amorphous Si3N4 with 4.3 NH2 and 4.3 NH per nm², reaction [C5H7O2]* + Hf(MeCp)2Me(OMe) → Me* + [C5H7O2]Hf(MeCp)2(OMe) (Hf(MeCp)2Me(OMe) = methoxo(methyl)bis(methylcyclopentadienyl)hafnium) at a full inhibitor layer of acetylacetone (enol) (bound by Hacac + NH2* → C5H7O2* + NH3; 3.4 per nm²), less one molecule per cell,, 1.16 nm² cell, gas at 10 Pa by transition-state theory on r2SCAN+rVV10 (remark: not checked against measurements; a higher saddle may lie on the way; an unconfirmed saddle; its edge-sharing tetrahedra may be unusually reactive; one patch of a glass that a learned potential made; the slab has a lower form; with estimated vibrations) → log10 of the site-normalised net rate (s⁻¹) at 150 °C, parallel reactions not considered -35.6, log10 of the site-normalised net rate (s⁻¹) at 250 °C, parallel reactions not considered -29.8, log10 of the site-normalised net rate (s⁻¹) at 350 °C, parallel reactions not considered -25.8
a-Al2O3 slab with 7.2 surface OH per nm², reaction Mo(CO)6 → Mo(CO)5* + CO at a full inhibitor layer of methanethiol (bound by MeSH + OH* → CH3S* + H2O; 4.5 per nm²), 1.11 nm² cell, gas at 10 Pa by transition-state theory on HSE06-D3(BJ)//r2SCAN+rVV10 (remark: not checked against measurements; from a constrained structure, not a true saddle; one patch of a glass that a learned potential made; the slab has a lower form; with estimated vibrations) → log10 of the site-normalised net rate (s⁻¹) at 150 °C, parallel reactions not considered -26.4, log10 of the site-normalised net rate (s⁻¹) at 250 °C, parallel reactions not considered -21.3, log10 of the site-normalised net rate (s⁻¹) at 350 °C, parallel reactions not considered -17.8
dried non-crystalline SiO2 featuring exposed, strained Si sites and free OH groups at an areal density of 1.4 nm⁻², reaction SnCl4 → SnCl3* + Cl* (opening one of the surface's Si-O bonds), 1.45 nm² cell, gas at 10 Pa by transition-state theory on rev-vdW-DF2//r2SCAN+rVV10 (remark: this method missed its lab check on sticking probabilities; an unconfirmed saddle; one patch of a glass that a learned potential made; the slab has a lower form; with estimated vibrations) → log10 of the site-normalised net rate (s⁻¹) at 150 °C, parallel reactions not considered -0.4, log10 of the site-normalised net rate (s⁻¹) at 250 °C, parallel reactions not considered -0.3, log10 of the site-normalised net rate (s⁻¹) at 350 °C, parallel reactions not considered -0.2, log10 of the site-normalised net rate (s⁻¹) at 450 °C, parallel reactions not considered -0.1
OH-terminated a-HfO2 (6.7 groups/nm²) with MoOCl4 dissociatively chemisorbed as MoOCl3* + Cl*, reaction MoOCl3* + H2 → MoHOCl2* + HCl, 1.19 nm² cell, gas at 10 Pa by transition-state theory on rev-vdW-DF2//r2SCAN+rVV10 (remark: not checked against measurements; a lower path may exist; one patch of a glass that a learned potential made; other bonds change too; the precursor's own reaction is doubtful; the reference surface relaxed to a lower form) → log10 of the site-normalised net rate (s⁻¹) at 150 °C, parallel reactions not considered -12.0, log10 of the site-normalised net rate (s⁻¹) at 250 °C, parallel reactions not considered -9.2, log10 of the site-normalised net rate (s⁻¹) at 350 °C, parallel reactions not considered -7.4, log10 of the site-normalised net rate (s⁻¹) at 450 °C, parallel reactions not considered -6.0
bare Mo(110) slab, reaction Mo(CO)6 → Mo(CO)5* + CO* at a full inhibitor layer of C6H6 (bound by C6H6 → C6H5* + ½ H2; 2.6 per nm²), less one molecule per cell,, 1.54 nm² cell, gas at 10 Pa by transition-state theory on r2SCAN+rVV10 (remark: not checked against measurements; no saddle was found; the product can fall back, so it assumes a further step that takes 1 s; the products lie above the transition state; with estimated vibrations) → log10 of the site-normalised net rate (s⁻¹) at 150 °C, parallel reactions not considered -1.5, log10 of the site-normalised net rate (s⁻¹) at 250 °C, parallel reactions not considered -1.2, log10 of the site-normalised net rate (s⁻¹) at 350 °C, parallel reactions not considered -1.0
bare Ru(0001) slab, reaction HfCp(NMe2)3 → C11H22HfN3* + H* (by C-H scission; HfCp(NMe2)3 = (cyclopentadienyl)tris(dimethylamido)hafnium) at a full inhibitor layer of benzaldehyde (bound by benzaldehyde → C7H5O* + ½ H2; 2.5 per nm²), 1.57 nm² cell, gas at 10 Pa by transition-state theory on optB88-vdW//r2SCAN+rVV10 (remark: not checked against measurements; a product has no bond to the surface, and might desorb; assumes that the H is carried off; with estimated vibrations) → log10 of the site-normalised net rate (s⁻¹) at 150 °C, parallel reactions not considered -7.3, log10 of the site-normalised net rate (s⁻¹) at 250 °C, parallel reactions not considered -7.2, log10 of the site-normalised net rate (s⁻¹) at 350 °C, parallel reactions not considered -7.2
bare TiN(100), reaction [C6H6N]* + RuCp2 → C5H5* + [C6H6N]Ru(C5H5) (RuCp2 = bis(cyclopentadienyl)ruthenium) at a full inhibitor layer of aniline (bound by aniline → C6H6N* + ½ H2; 4.5 per nm²), less one molecule per cell,, 1.78 nm² cell, gas at 10 Pa by transition-state theory on rev-vdW-DF2//r2SCAN+rVV10 (remark: not checked against measurements; from a constrained structure, not a true saddle; the final products' energy is unknown; with estimated vibrations) → log10 of the site-normalised net rate (s⁻¹) at 150 °C, parallel reactions not considered -46.2, log10 of the site-normalised net rate (s⁻¹) at 250 °C, parallel reactions not considered -37.0, log10 of the site-normalised net rate (s⁻¹) at 350 °C, parallel reactions not considered -30.9
amorphous Ta2O5 with 4.7 OH per nm², reaction O-H* + MoCl5 → O-MoCl4* + HCl at a full inhibitor layer of aniline (bound by aniline + OH* → C6H6N* + H2O; 3.9 per nm²), less one molecule per cell,, 1.27 nm² cell, gas at 10 Pa by transition-state theory on HSE06-D3(BJ)//r2SCAN+rVV10 (remark: not checked against measurements; one patch of a glass that a learned potential made; the adsorbed precursor is ionized, so this holds only at about one per cell; the slab has a lower form; with estimated vibrations) → log10 of the site-normalised net rate (s⁻¹) at 250 °C, parallel reactions not considered 4.1, log10 of the site-normalised net rate (s⁻¹) at 400 °C, parallel reactions not considered 3.7, log10 of the site-normalised net rate (s⁻¹) at 550 °C, parallel reactions not considered 3.1
bare Pt(111) slab, reaction Hf(NMe2)4 → C8H23HfN4* + H* (by C-H scission; Hf(NMe2)4 = tetrakis(dimethylamido)hafnium) at a full inhibitor layer of butanethiol (bound by BuSH → C4H9S* + ½ H2; 5.4 per nm²), 1.67 nm² cell, gas at 10 Pa by transition-state theory on optB88-vdW//r2SCAN+rVV10 (remark: not checked against measurements; a higher saddle may lie on the way; a product has no bond to the surface, and might desorb; a surface atom is drawn up, over an unknown barrier; an unconfirmed saddle; assumes that the H is carried off; with estimated vibrations) → log10 of the site-normalised net rate (s⁻¹) at 150 °C, parallel reactions not considered -24.9, log10 of the site-normalised net rate (s⁻¹) at 250 °C, parallel reactions not considered -21.3, log10 of the site-normalised net rate (s⁻¹) at 350 °C, parallel reactions not considered -18.8
bare W(110), reaction MoCl5 → MoCl5* (between the inhibitors) at a full inhibitor layer of iodoethane (bound by EtI → C2H4* + I* + ½ H2; 2.7 per nm²), 1.48 nm² cell, gas at 10 Pa by transition-state theory on optB88-vdW//r2SCAN+rVV10 (remark: not checked against measurements; from a constrained structure, not a true saddle; the adsorbed precursor is ionized, so this holds only at about one per cell; the inhibitors move aside, over an unknown barrier; the product can fall back, so it assumes a further step that takes 1 s; the top may be a constrained point on the way into the layer; with estimated vibrations) → log10 of the site-normalised net rate (s⁻¹) at 250 °C, parallel reactions not considered 3.6, log10 of the site-normalised net rate (s⁻¹) at 400 °C, parallel reactions not considered 0.5, log10 of the site-normalised net rate (s⁻¹) at 550 °C, parallel reactions not considered -2.3
bare Cu(111), reaction Ru(tmm)(CO)3 → Ru(tmm)(CO)2* + CO* (Ru(tmm)(CO)3 = tricarbonyl(trimethylenemethane)ruthenium) at a full inhibitor layer of ethanethiol (bound by EtSH → C2H5S* + ½ H2; 6.1 per nm²), 1.48 nm² cell, gas at 10 Pa by transition-state theory on rev-vdW-DF2//r2SCAN+rVV10 (remark: not checked against measurements; a surface atom is drawn up, over an unknown barrier; no saddle was found; the product can fall back, so it assumes a further step that takes 1 s; the products lie above the transition state; with estimated vibrations) → log10 of the site-normalised net rate (s⁻¹) at 150 °C, parallel reactions not considered -30.5, log10 of the site-normalised net rate (s⁻¹) at 250 °C, parallel reactions not considered -27.2, log10 of the site-normalised net rate (s⁻¹) at 350 °C, parallel reactions not considered -25.0